Computed values

- hexagonal La3MgBi5 in P6_3/mcm, no. 193: r²SCAN+rVV10 elongation of the Wulff shape 1.13, flatness of the Wulff polyhedron 1, area fraction of the dominant facet family in the Wulff shape 51 %, area-weighted mean surface energy from the Wulff construction 0.70 J/m², formation energy ΔE_f for a 5 nm crystallite -0.729 eV/atom, equilibrium crystal shape (ECS) sphericity Ψ 0.94
- rhombohedral Y3IrO6 in R-3, no. 148, (0001) surface: r2SCAN surface energy 1.3 J/m²
- orthorhombic DyBiSe3 in Pnma, no. 62: r²SCAN+rVV10 enthalpy of formation -1.3 eV/atom
- trigonal Ba9Sn3O2 in P-3m1, no. 164: r2SCAN density 5.37 g cm⁻³, formation energy with respect to competing phases 61 meV per atom, cohesive energy E_c 3.68 eV/atom, total DOS at the Fermi energy 0.40 per eV per atom
- orthorhombic Cd3TeSe2 in Fdd2, no. 43: r²SCAN+rVV10 density 5.68 g cm⁻³, formation energy with respect to competing phases 8 meV per atom, cohesive energy E_c 2.62 eV/atom
- orthorhombic Zr4N in Cmce, no. 64, dilute Re impurity: r2SCAN solution energy of Re 1.49 eV, solution energy of Re at the solubility limit 2.20 eV, ΔV per Re atom -10.3 Å^3
- AgW2SbO8 in C2/m: r²SCAN+rVV10 magnetic moment 0.0 μB/atom
- scheelite-type ZrGeO4, start: r²SCAN: G0W0@r²SCAN minimum over k of E_c(k) − E_v(k) in r2SCAN-based G0W0 6.52 eV, minimum direct gap minus fundamental gap from G0W0 on top of r2SCAN 0.14 eV
- rhombohedral Sc2BiTe in R-3m, no. 166: r2SCAN enthalpy of formation -1.1 eV/atom
- CuAlGeSe4 in I-4: B3LYP magnetic moment 0.0 μB/atom
- hexagonal NdRh3B2 in P6/mmm, no. 191, face: (1 0 0): r²SCAN+rVV10 (100) surface energy (lowest-energy termination) 2.23 J/m², work function Φ of the (100) surface (lowest-energy termination) 4.14 eV
- 1T-HfS2 in P-3m1: r²SCAN+rVV10 density 6.00 g cm⁻³, cohesive energy E_c 6.09 eV/atom; vs expt.: density = 6 g/cm³ (hexagonal)
- monoclinic Rb2NaZn2H5C4O14 in P2_1/c, no. 14: r2SCAN calculated E_g 4.9 eV
- tetragonal Ta8W in I4/mmm, no. 139, (100) surface: PBEsol surface energy 2.8 J/m²
- monoclinic PrTaO4 in P2_1/c, no. 14, (001) surface: r2SCAN surface energy 1.1 J/m²
- tetragonal PbZr8Ge7O32 in I-4, no. 82, no spin: HSE06 enthalpy of formation -2.6 eV/atom